First-principles data

alpha-quartz SiO2, nearest-neighbor V_{O}–V_{Si} pair, charge -1, spin 1/2, about C1 symmetry, nucleus: O with 1 Si at 1.59 Å, with the most spin by DD-PBE0 on HSE06 geometries -> a_iso(¹⁷O) -78.5 MHz, ¹⁷O axial hyperfine parameter b with A∥ = a + 2b -80.5 MHz, ¹⁷O quadrupole coupling constant -8.35 MHz, site spin magnetisation (Voronoi-cell integration) 0.513 electrons
monoclinic HfO2 (P21/c), Mn on Hf's site, charge +2, spin 5/2, about C1 symmetry, nucleus: O with 1 Mn at 1.83 Å and 2 Hf at 2.12 to 2.17 Å, 1.83 Å from the atom with the most spin by DD-PBE0 on HSE06 geometries -> a_iso(¹⁷O) -2.07 MHz, ¹⁷O axial hyperfine parameter b with A∥ = a + 2b -4.15 MHz, ¹⁷O quadrupole coupling constant -4.16 MHz, site spin magnetisation (Voronoi-cell integration) 0.108 electrons